the product-side complex in the gas-phase protolytic ligand exchange InF<sub>3</sub> + PH<sub>3</sub> → In(PH<sub>2</sub>)F<sub>2</sub> + HF (singlet) was studied in ωB97X-D3(BJ), where its H-F distance (bond that the reaction forms) equals 1.00 Å and its H-F Mayer bond order (bond that the reaction forms) equals 0.76.

an intermediate in the homogeneous gas-phase conversion of PtF<sub>6</sub> and HI into PtF<sub>5</sub>I and HF via protolysis (triplet, whose only reacting bonds are the old Pt-F and the new H-F) was studied in ωB97X-D3(BJ), where its H-F distance (bond that the reaction forms) equals 0.98 Å and its H-F Mayer bond order (bond that the reaction forms) equals 0.81.